First-principles data

(-111)-oriented monoclinic HfO2 after surface hydroxylation (2.3 × 10¹⁴ terminal and 2.3 × 10¹⁴ bridging OH groups/cm²), C atom (in C6H14O3V; bonded to 3 H and C; one of 4 alike) of the adsorbed product of the step O-H* + VO(OiPr)3 → O-VO(OiPr)2* + iPrOH, surface coverage 0.76 nm⁻² / r2SCAN+rVV10 (remark: the product may have lower forms) / C–H bond length: 1.09 Å / C-C bond distance: 1.51 Å / Δz above the uppermost heavy atom of the adsorbate-free surface: 2.1 Å
α-cristobalite SiO2(101) surface with 4.9 single silanol groups per nm², band of the bend of OH bonded to Si (one mode per cell) at the reacting site after the step Zr-O-H* + Hf(NMe2)4 → Zr-O-Hf(NMe2)3* + HNMe2 (earlier: ZrCl4 binds at O-H and loses Cl as HCl, then H2O replaces the grafted group's Cl with OH, releasing HCl (three times)), supercell cross-section 1.6 nm² / rev-vdW-DF2 (remark: such values missed their lab check in r2SCAN+rVV10; the product may have lower forms) / harmonic frequency: 1307 cm^-1